First-principles data

Crystal & Space group & Functional & Mass density [g/cc] & E$_{compound}$ − E$_{competing}$ phases [meV atom⁻¹] & Cohesive energy [eV/atom] & Total density of states (TDOS) at E$_{F}$ [per eV per atom] \\
\hline
LiMn$_{2}$Si & Fm$\bar{3}$m & r²SCAN & 4.72 & 74 & 3.40 & 0.30 \\